DFT results

low-density a-InGaZnO4 model with ρ = 4.75 g·cm⁻³, H atom (neighbours In at 1.79 Å (which has 4 O), In at 2.16 Å (5 O); nearest O at 2.80 and 2.82 Å) at an O vacancy holding one H (charge 0; as H on metal; the missing O was bonded to 2 In, 1 Ga and 1 Zn; nearest metals In at 1.9 Å, In at 2.5 Å, Zn at 2.6 Å, Ga at 2.9 Å and Zn at 3.4 Å) by HSE06 on r2SCAN geometries (remark: not checked against measurements; a learned potential made the glass; it may ionize in a larger cell; this form is never the stable one in HSE06) => Fermi contact term of the ¹H hyperfine interaction 10.5 MHz, ¹H HFCC (smallest-magnitude principal component) 9.7 MHz, principal hyperfine parameter A_ii of ¹H (second largest in magnitude) 9.9 MHz, ¹H A-tensor principal value (largest by absolute value) 11.9 MHz
non-crystalline In–Ga–Zn oxide with [In]:[Ga]:[Zn] = 2:3:1, H that isn't a hydroxyl's at an O vacancy holding one H (charge 0; with one electron trapped on metals) by LAK on r2SCAN geometries (remark: not checked against measurements; a learned potential made the glass; such forms are almost never the stable ones; some sites may ionize in a larger cell; some sites aren't minima in HSE06; some sites have a separate and much higher structure than the next lower charge's) => A_iso, ¹H (mean, 8 sites bonded to 1 In and 1 Ga) 62 MHz, A_iso, ¹H (mean, 3 sites bonded to 1 In and 1 Zn) 114 MHz